Within r²SCAN+rVV10, the reaction O-GaMe2* + Me2NNH2 → O-GaMe(NHNMe2)* + CH4 (co-reactant's ligand exchange; following O-H* + GaMe3 → O-GaMe2* + CH4; the grafted Ga is bonded to one O and one OH of the surface) on hydroxylated α-cristobalite SiO₂(101) (single silanols, 4.9 OH/nm²) (1.63 nm² cell) is found to have an imaginary wavenumber of the transition state (lower limit) of 851 cm^-1.